LiLaPd (space group P-62m, no. 189)
functional: optPBE-vdW
electronic density of states near the Fermi level (within about 0.2 eV): 0.603 states/eV per atom

In2B2N3As (space group P3m1)
functional: HSE06
remark: doubtful
electronic density of states near the Fermi level (within about 0.2 eV): 0.287 states/eV per atom